Simulation summary

Formula, Space group, Theory, ⟨V_Bader⟩(Ce) [Å^3], ⟨V_Bader⟩(B) [Å^3], ⟨V_Bader⟩(N) [Å^3]
CeBN2, No. 2, r2SCAN meta-GGA, 17.7, 2.1, 14.6